{"compound": "Y6TaNbO14", "space_group": "C2/m", "method": "SCAN", "remark": "doubtful: it includes the strain energy of another functional's geometry", "formation energy referenced to the Cmcm phases of Y3TaO7 and Y3NbO7 [meV/atom]": 0.045}